Calculated properties

Q: What does ωB97M-V//ωB97X-D3(BJ) give for gaseous NEt (name: ethylnitrene)?
A: The change in the cation's energy on relaxing from the neutral's geometry (the cation is rearranged) is -3.61 eV and the change in the anion's energy on relaxing from the neutral's geometry is -0.08 eV.

Q: What does ωB97M-V//ωB97X-D3(BJ) give for gaseous Si(SiH3)F (name: fluoro(silyl)silicon)?
A: The change in the cation's energy on relaxing from the neutral's geometry is -0.39 eV and the change in the anion's energy on relaxing from the neutral's geometry is -0.16 eV.